DFT results

## SrInAlTe4, (100) film, about 12 Å thick (on the ordered crystal's own axes)
DFT-LDA results
EA: 4.61 eV

## H2INa3, film with its surfaces parallel to the (100) planes, about 9 Å thick (on the ordered crystal's own axes), with Ag for the outermost Na
MS1 results
EA: 3.19 eV

## rhombohedral Cd3S2Te3Zn2 (11-20) (#160), 8.5 Å film
GGA-PBEsol results
EA: 3.91 eV

## trigonal Al3InP2Sb2 (11-20) (#156), 6.3 Å film
r²SCAN results
EA: 4.42 eV